First-principles data

harmonic transition-state theory on optB88-vdW//rev-vdW-DF2 gives *CH₃O → *HCHO + *H over Ru(101̄1) (remark: the same calculation in rev-vdW-DF2 missed its lab check on barriers) a decadic logarithm of the forward rate coefficient in s⁻¹ at 200 °C of 5.4, a decadic logarithm of the forward rate coefficient in s⁻¹ at 300 °C of 6.6, a decadic logarithm of the forward rate coefficient in s⁻¹ at 400 °C of 7.5 and a lg(k_rev/s⁻¹) at 300 °C, site-normalised, unit coverages of 4.1. harmonic transition-state theory on rev-vdW-DF2 gives the reaction MoH2Cp2* → MoH2(cyclo[CCHCHCHCH])(Cp)* + H* on Mo(110) precovered with 4.6 NH per nm² (1.75 nm² cell) (remark: this method missed its lab check on clean surfaces' barriers; may be too fast, as any rise to the separated fragments isn't counted) a decadic logarithm of the forward rate coefficient in s⁻¹ at 200 °C of 2.9, a decadic logarithm of the forward rate coefficient in s⁻¹ at 300 °C of 4.8, a decadic logarithm of the forward rate coefficient in s⁻¹ at 400 °C of 6.1 and a log₁₀ of the reaction probability per gas-surface collision at 300 °C, without blocking by the layer of 0.0. harmonic transition-state theory on optB88-vdW//rev-vdW-DF2 gives Me-amd ligand loss from AlH₂(Me-amd)* to give AlH₂* and Me-amd* on the (111) surface of rhodium (Me-amd: N,N'-dimethylacetamidinate) (remark: the same calculation in rev-vdW-DF2 missed its lab check on barriers; a bond is so stretched that an adsorbate may be little more than its pieces) a decadic logarithm of the forward rate coefficient in s⁻¹ at 200 °C of 3.0, a decadic logarithm of the forward rate coefficient in s⁻¹ at 300 °C of 4.1, a decadic logarithm of the forward rate coefficient in s⁻¹ at 400 °C of 5.0 and a lg(k_rev/s⁻¹) at 300 °C, site-normalised, unit coverages of 11.4. harmonic transition-state theory on RPBE//rev-vdW-DF2 gives *CH₂C(O)CHC(O)CHO → *CH₂C(O)CHC(O)CO + *H over Cu(111) a decadic logarithm of the forward rate coefficient in s⁻¹ at 200 °C of 6.7, a decadic logarithm of the forward rate coefficient in s⁻¹ at 300 °C of 7.9, a decadic logarithm of the forward rate coefficient in s⁻¹ at 400 °C of 8.7 and a lg(k_rev/s⁻¹) at 300 °C, site-normalised, unit coverages of 8.9. harmonic transition-state theory on rev-vdW-DF2 gives the reaction Ta(CH3O)4* → Ta(CH3O)3* + CH3O* on Al-terminated Al3Ta(110) (remark: this method missed its lab check on barriers) a decadic logarithm of the forward rate coefficient in s⁻¹ at 200 °C of 3.3, a decadic logarithm of the forward rate coefficient in s⁻¹ at 300 °C of 5.3, a decadic logarithm of the forward rate coefficient in s⁻¹ at 400 °C of 6.6 and a lg(k_rev/s⁻¹) at 300 °C, site-normalised, unit coverages of 8.1. harmonic transition-state theory on rev-vdW-DF2 predicts that the reaction IrF₆* + Si* → IrF₅* + SiF* on the Ir(211) surface (remark: this method missed its lab check on barriers) has a log10 of the site-normalized forward rate constant in s⁻¹ at unit coverages, 200 °C of 9.7, a log10 of the site-normalized forward rate constant in s⁻¹ at unit coverages, 300 °C of 10.2, a log10 of the site-normalized forward rate constant in s⁻¹ at unit coverages, 400 °C of 10.6 and a lg(k_rev/s⁻¹) at 300 °C, site-normalised, unit coverages of -13.9. harmonic transition-state theory on r2SCAN+rVV10//rev-vdW-DF2 gives the reaction SiIN(C(CH3)(NCH(CH3)2))(CH(CH3)2)* → SiN(C(CH3)(NCH(CH3)2))(CH(CH3)2)* + I* on Si-terminated NiSi2(111) (remark: the same calculation in rev-vdW-DF2 missed its lab check on barriers) a decadic logarithm of the forward rate coefficient in s⁻¹ at 200 °C of 9.5, a decadic logarithm of the forward rate coefficient in s⁻¹ at 300 °C of 10.1, a decadic logarithm of the forward rate coefficient in s⁻¹ at 400 °C of 10.5 and a lg(k_rev/s⁻¹) at 300 °C, site-normalised, unit coverages of 7.0. harmonic transition-state theory on RPBE//rev-vdW-DF2 predicts that the reaction Ti(CH3)(Cp)* → Ti(Cp)* + CH3* on Si-terminated C54-TiSi2(111) has a decadic logarithm of the forward rate coefficient in s⁻¹ at 200 °C of 11.5, a decadic logarithm of the forward rate coefficient in s⁻¹ at 300 °C of 11.8, a decadic logarithm of the forward rate coefficient in s⁻¹ at 400 °C of 11.9 and a lg(k_rev/s⁻¹) at 300 °C, site-normalised, unit coverages of -0.2. harmonic transition-state theory on RPBE//rev-vdW-DF2 gives the fragmentation of adsorbed RuO(OH) into RuO and OH adspecies on Al-terminated RuAl(100) a decadic logarithm of the forward rate coefficient in s⁻¹ at 200 °C of 5.6, a decadic logarithm of the forward rate coefficient in s⁻¹ at 300 °C of 6.8, a decadic logarithm of the forward rate coefficient in s⁻¹ at 400 °C of 7.7 and a lg(k_rev/s⁻¹) at 300 °C, site-normalised, unit coverages of 7.9. harmonic transition-state theory on optB88-vdW//rev-vdW-DF2 predicts that *CH₃CH(CH₃)NC → *CH₃CH(CH₂)NC + *H over Ni(111) (remark: the same calculation in rev-vdW-DF2 missed its lab check on barriers) has a decadic logarithm of the forward rate coefficient in s⁻¹ at 200 °C of 3.0, a decadic logarithm of the forward rate coefficient in s⁻¹ at 300 °C of 4.6, a decadic logarithm of the forward rate coefficient in s⁻¹ at 400 °C of 5.7 and a lg(k_rev/s⁻¹) at 300 °C, site-normalised, unit coverages of 8.2. harmonic transition-state theory on RPBE//rev-vdW-DF2 predicts that the reaction Ti(NH3)(Cp)* → Ti(NH3)* + (Cp)* on N/Ti-terminated TiN(100) has a decadic logarithm of the forward rate coefficient in s⁻¹ at 200 °C of -5.8, a decadic logarithm of the forward rate coefficient in s⁻¹ at 300 °C of -2.4, a decadic logarithm of the forward rate coefficient in s⁻¹ at 400 °C of 0.0 and a lg(k_rev/s⁻¹) at 300 °C, site-normalised, unit coverages of 11.4. harmonic transition-state theory on optB88-vdW//rev-vdW-DF2 gives Al(CH₃CH(CH₂)CH₃)2Cl* → Al(CH₃CH(CH₂)CH₃)2* + Cl* on the Al-terminated θ-CuAl₂(001) surface (remark: the same calculation in rev-vdW-DF2 missed its lab check on barriers) a decadic logarithm of the forward rate coefficient in s⁻¹ at 200 °C of 10.0, a decadic logarithm of the forward rate coefficient in s⁻¹ at 300 °C of 10.5, a decadic logarithm of the forward rate coefficient in s⁻¹ at 400 °C of 10.8, a lg(k_rev/s⁻¹) at 300 °C, site-normalised, unit coverages of 11.5 and a log10 γ at 300 °C, γ = reaction probability per gas-surface collision of 0.0. harmonic transition-state theory on optB88-vdW//rev-vdW-DF2 gives the reaction Mo((CH3)3CN)(N(CH3)2)2* → Mo(N(CH3)2)2* + (CH3)3CN* on Si-terminated tetragonal MoSi2(112) (remark: the same calculation in rev-vdW-DF2 missed its lab check on barriers; the barrier may be far too high, as the path may not begin at the reactant's lowest pose) a decadic logarithm of the forward rate coefficient in s⁻¹ at 200 °C of 3.3, a decadic logarithm of the forward rate coefficient in s⁻¹ at 300 °C of 5.0, a decadic logarithm of the forward rate coefficient in s⁻¹ at 400 °C of 6.2 and a lg(k_rev/s⁻¹) at 300 °C, site-normalised, unit coverages of -2.0. harmonic transition-state theory on RPBE//rev-vdW-DF2 gives the cyclo[CH(CH₂CH₃)CH₂CH₂CH₂CH₂](a) → cyclo[C(CH₂CH₃)CH₂CH₂CH₂CH₂](a) + H(a) step on a CoSi₂(111) slab with Si termination (remark: the reactant is unbound in this method, so this means little) a decadic logarithm of the forward rate coefficient in s⁻¹ at 200 °C of -2.8, a decadic logarithm of the forward rate coefficient in s⁻¹ at 300 °C of -0.1 and a decadic logarithm of the forward rate coefficient in s⁻¹ at 400 °C of 1.8. harmonic transition-state theory on optB88-vdW//rev-vdW-DF2 predicts that the reaction SiBrCl* → SiBr* + Cl* on Si-terminated HfSi(210) (axes b < c < a) (remark: the same calculation in rev-vdW-DF2 missed its lab check on barriers) has a decadic logarithm of the forward rate coefficient in s⁻¹ at 200 °C of 12.1, a decadic logarithm of the forward rate coefficient in s⁻¹ at 300 °C of 12.2, a decadic logarithm of the forward rate coefficient in s⁻¹ at 400 °C of 12.3 and a lg(k_rev/s⁻¹) at 300 °C, site-normalised, unit coverages of 9.1. harmonic transition-state theory on r2SCAN+rVV10//rev-vdW-DF2 predicts that the reaction CH2CCH* → CHCCH* + H* on N-terminated ε-TaN(10-11) (remark: the same calculation in rev-vdW-DF2 missed its lab check on barriers) has a decadic logarithm of the forward rate coefficient in s⁻¹ at 200 °C of -3.9, a decadic logarithm of the forward rate coefficient in s⁻¹ at 300 °C of -0.8, a decadic logarithm of the forward rate coefficient in s⁻¹ at 400 °C of 1.4 and a lg(k_rev/s⁻¹) at 300 °C, site-normalised, unit coverages of 1.4.